First-principles data

amorphous In-Ga-Zn-O (In:Ga:Zn = 10:1:1), nearest metal to an H on metal at interstitial H (charge -1)
functional: r²SCAN ΔSCF
remark: not checked against measurements; a learned potential made the glass; some sites aren't minima in HSE06; some sites include a lasting rearrangement of the glass; most sites probably have a lower form
scatter (1σ) of the core-level In 3d binding-energy shift (over 24 sites where that is In): 0.24 eV

InGaZnO₄ in a low-density amorphous state at 5.24 g/cm³, metal with a share of the trapped electrons at an O vacancy holding one H (charge -1; with two electrons trapped on metals)
functional: r²SCAN ΔSCF
remark: not checked against measurements; a learned potential made the glass; some sites may ionize in a larger cell; some sites include a lasting rearrangement of the glass; most sites are probably less stable than at charge +1
scatter (1σ) of the core-level In 3d binding-energy shift (over 28 sites where that is In): 0.36 eV